Simulation summary

With r²SCAN+rVV10, we obtain for silicon monotelluride [No. 8] an electron affinity (EA) of a single layer of 3.66 eV, a layer thickness d (between outermost atomic centres) of 4.00 Å, a d$_{interlayer}$ (bulk) of 7.00 Å and a closest atomic contact between neighboring layers of 3.88 Å. Calculations on Mg3MnI8 [R-3m] with r²SCAN+U+rVV10 yield an electron affinity (EA) of a single layer of 2.91 eV, a layer thickness d (between outermost atomic centres) of 3.34 Å, a relaxation strain of the exfoliated layer of 0.0 %, a d$_{interlayer}$ (bulk) of 6.89 Å and a closest atomic contact between neighboring layers of 4.29 Å. With r²SCAN+rVV10, we obtain for C$_{5}$H$_{8}$NO$_{4}$Tl [No. 4] an electron affinity (EA) of a single layer of 0.79 eV, a layer thickness d (between outermost atomic centres) of 14.45 Å, a d$_{interlayer}$ (bulk) of 14.66 Å and a closest atomic contact between neighboring layers of 1.76 Å. Calculations on LiTl3S2 [C2/m] with r²SCAN+rVV10 yield an electron affinity (EA) of a single layer of 2.87 eV, a layer thickness d (between outermost atomic centres) of 5.86 Å, a d$_{interlayer}$ (bulk) of 8.22 Å and a closest atomic contact between neighboring layers of 3.56 Å. Calculations on TlNbOBr4 [C2] with r²SCAN+rVV10 yield an electron affinity (EA) of a single layer of 5.46 eV, a layer thickness d (between outermost atomic centres) of 3.61 Å, a d$_{interlayer}$ (bulk) of 6.22 Å and a closest atomic contact between neighboring layers of 3.73 Å. With r²SCAN+rVV10, we obtain for Bi$_{2}$CuF$_{12}$ [No. 2] an electron affinity (EA) of a single layer of 8.17 eV, a M$_{tot}$ (monolayer) of 1 μB per formula unit, a layer thickness d (between outermost atomic centres) of 7.79 Å, a d$_{interlayer}$ (bulk) of 8.26 Å and a closest atomic contact between neighboring layers of 2.77 Å. Calculations on triclinic MnH10C8O12 [P-1, triclinic] with r²SCAN+U+rVV10 yield an electron affinity (EA) of a single layer of 2.15 eV, a M$_{tot}$ (monolayer) of 5 μB per formula unit, a layer thickness d (between outermost atomic centres) of 5.00 Å, a d$_{interlayer}$ (bulk) of 2.97 Å and a closest atomic contact between neighboring layers of 1.67 Å. With r²SCAN+rVV10, we obtain for TlHgBr$_{3}$ [No. 11] an electron affinity (EA) of a single layer of 4.53 eV, a layer thickness d (between outermost atomic centres) of 7.53 Å, a d$_{interlayer}$ (bulk) of 8.46 Å and a closest atomic contact between neighboring layers of 3.35 Å. With r²SCAN+rVV10, we obtain for CdGa2I6 [R3] an electron affinity (EA) of a single layer of 3.79 eV, a layer thickness d (between outermost atomic centres) of 3.99 Å, a relaxation strain of the exfoliated layer of 0.3 %, a d$_{interlayer}$ (bulk) of 7.49 Å and a closest atomic contact between neighboring layers of 4.22 Å. Calculations on Sb$_{2}$OSe$_{2}$ [No. 12] with r²SCAN+rVV10 yield an electron affinity (EA) of a single layer of 3.48 eV, a layer thickness d (between outermost atomic centres) of 3.48 Å, a d$_{interlayer}$ (bulk) of 5.53 Å and a closest atomic contact between neighboring layers of 3.55 Å. Calculations on ScOI [C2/m] with r²SCAN+rVV10 yield an electron affinity (EA) of a single layer of 3.70 eV, a layer thickness d (between outermost atomic centres) of 6.44 Å, a relaxation strain of the exfoliated layer of 0.0 %, a d$_{interlayer}$ (bulk) of 9.64 Å and a closest atomic contact between neighboring layers of 4.04 Å. Calculations on tin(IV) fluoride [No. 68] with r²SCAN+rVV10 yield an electron affinity (EA) of a single layer of 5.96 eV, a layer thickness d (between outermost atomic centres) of 2.20 Å, a d$_{interlayer}$ (bulk) of 4.89 Å and a closest atomic contact between neighboring layers of 2.77 Å. With r²SCAN+rVV10, we obtain for Cu3(SeO3)2I2 [C2/m] an electron affinity (EA) of a single layer of 5.64 eV, a layer thickness d (between outermost atomic centres) of 6.37 Å, a d$_{interlayer}$ (bulk) of 8.65 Å and a closest atomic contact between neighboring layers of 3.99 Å. With r²SCAN+rVV10, we obtain for CaNb2F12 [C2] an electron affinity (EA) of a single layer of 4.58 eV, a layer thickness d (between outermost atomic centres) of 7.22 Å, a d$_{interlayer}$ (bulk) of 9.60 Å and a closest atomic contact between neighboring layers of 2.80 Å. Calculations on MgSb2F12 [P-1] with r²SCAN+rVV10 yield an electron affinity (EA) of a single layer of 5.40 eV, a layer thickness d (between outermost atomic centres) of 7.28 Å, a d$_{interlayer}$ (bulk) of 8.12 Å and a closest atomic contact between neighboring layers of 2.81 Å. Calculations on RbLiPbS$_{2}$ [No. 12] with r²SCAN+rVV10 yield an electron affinity (EA) of a single layer of 2.07 eV, a layer thickness d (between outermost atomic centres) of 5.87 Å, a d$_{interlayer}$ (bulk) of 7.44 Å and a closest atomic contact between neighboring layers of 3.48 Å. With r²SCAN+rVV10, we obtain for Te$_{2}$O$_{3}$F$_{2}$ [No. 2] an electron affinity (EA) of a single layer of 3.54 eV, a layer thickness d (between outermost atomic centres) of 6.04 Å, a d$_{interlayer}$ (bulk) of 6.29 Å and a closest atomic contact between neighboring layers of 2.76 Å. Calculations on CoWTeO6 [P21212] with r²SCAN+U+rVV10 yield an electron affinity (EA) of a single layer of 4.50 eV, a layer thickness d (between outermost atomic centres) of 7.48 Å, a d$_{interlayer}$ (bulk) of 8.72 Å and a closest atomic contact between neighboring layers of 2.85 Å. With r²SCAN+rVV10, we obtain for germanium antimonide [No. 12] an electron affinity (EA) of a single layer of 3.73 eV, a layer thickness d (between outermost atomic centres) of 5.18 Å, a d$_{interlayer}$ (bulk) of 6.90 Å and a closest atomic contact between neighboring layers of 3.58 Å. With r²SCAN+rVV10, we obtain for platinum ditelluride [No. 186] an electron affinity (EA) of a single layer of 4.12 eV, a layer thickness d (between outermost atomic centres) of 2.81 Å, a relaxation strain of the exfoliated layer of -0.9 %, a d$_{interlayer}$ (bulk) of 5.72 Å and a closest atomic contact between neighboring layers of 3.74 Å. With r²SCAN+rVV10, we obtain for Ag$_{2}$TeBr$_{6}$ [No. 148] an electron affinity (EA) of a single layer of 4.38 eV, a layer thickness d (between outermost atomic centres) of 3.18 Å, a relaxation strain of the exfoliated layer of 0.0 %, a d$_{interlayer}$ (bulk) of 6.15 Å and a closest atomic contact between neighboring layers of 3.77 Å. Calculations on CaPaBr6 [C2/m] with r²SCAN+rVV10 yield an electron affinity (EA) of a single layer of 4.27 eV, a M$_{tot}$ (monolayer) of 1 μB per formula unit, a layer thickness d (between outermost atomic centres) of 3.88 Å, a d$_{interlayer}$ (bulk) of 5.86 Å and a closest atomic contact between neighboring layers of 3.92 Å. With r²SCAN+rVV10, we obtain for LaSAt [R-3m] an electron affinity (EA) of a single layer of 3.65 eV, a layer thickness d (between outermost atomic centres) of 7.90 Å, a relaxation strain of the exfoliated layer of 0.0 %, a d$_{interlayer}$ (bulk) of 11.24 Å and a closest atomic contact between neighboring layers of 4.31 Å. Calculations on SiSb [No. 12] with r²SCAN+rVV10 yield an electron affinity (EA) of a single layer of 3.78 eV, a layer thickness d (between outermost atomic centres) of 4.99 Å, a d$_{interlayer}$ (bulk) of 7.32 Å and a closest atomic contact between neighboring layers of 3.86 Å. Calculations on MgPuBr$_{4}$ [No. 10] with r²SCAN+rVV10 yield an electron affinity (EA) of a single layer of 3.54 eV, a M$_{tot}$ (monolayer) of 6 μB per formula unit, a layer thickness d (between outermost atomic centres) of 3.34 Å, a d$_{interlayer}$ (bulk) of 6.29 Å and a closest atomic contact between neighboring layers of 3.75 Å. Calculations on SnGeO$_{3}$ [No. 14] with r²SCAN+rVV10 yield an electron affinity (EA) of a single layer of 3.35 eV, a layer thickness d (between outermost atomic centres) of 5.69 Å, a d$_{interlayer}$ (bulk) of 6.66 Å and a closest atomic contact between neighboring layers of 3.56 Å. With r²SCAN+rVV10, we obtain for strontium bismuth tantalate [No. 36] an electron affinity (EA) of a single layer of 2.18 eV, a layer thickness d (between outermost atomic centres) of 12.51 Å, a d$_{interlayer}$ (bulk) of 15.00 Å and a closest atomic contact between neighboring layers of 2.88 Å. With r²SCAN+rVV10, we obtain for C$_{10}$H$_{18}$O$_{10}$Sr [No. 2] an electron affinity (EA) of a single layer of 0.90 eV, a layer thickness d (between outermost atomic centres) of 13.03 Å, a d$_{interlayer}$ (bulk) of 10.04 Å and a closest atomic contact between neighboring layers of 1.64 Å. With r²SCAN+U+rVV10, we obtain for Li2CeMnCl8 [P2/m] an electron affinity (EA) of a single layer of 6.75 eV, a M$_{tot}$ (monolayer) of 5 μB per formula unit, a layer thickness d (between outermost atomic centres) of 2.93 Å, a d$_{interlayer}$ (bulk) of 5.80 Å and a closest atomic contact between neighboring layers of 3.65 Å. With r²SCAN+rVV10, we obtain for Ge$_{2}$Sb$_{2}$Se$_{5}$ [No. 164] an electron affinity (EA) of a single layer of 4.58 eV, a layer thickness d (between outermost atomic centres) of 13.32 Å, a relaxation strain of the exfoliated layer of -0.2 %, a d$_{interlayer}$ (bulk) of 16.17 Å and a closest atomic contact between neighboring layers of 3.68 Å. With r²SCAN+rVV10, we obtain for PtTiS4 [P2/m] an electron affinity (EA) of a single layer of 5.46 eV, a layer thickness d (between outermost atomic centres) of 2.82 Å, a d$_{interlayer}$ (bulk) of 5.70 Å and a closest atomic contact between neighboring layers of 3.52 Å. With r²SCAN+rVV10, we obtain for Mn$_{2}$PS$_{6}$ [No. 162] an electron affinity (EA) of a single layer of 5.14 eV, a M$_{tot}$ (monolayer) of 5 μB per formula unit, a layer thickness d (between outermost atomic centres) of 2.56 Å, a relaxation strain of the exfoliated layer of -0.2 %, a d$_{interlayer}$ (bulk) of 5.65 Å and a closest atomic contact between neighboring layers of 3.61 Å.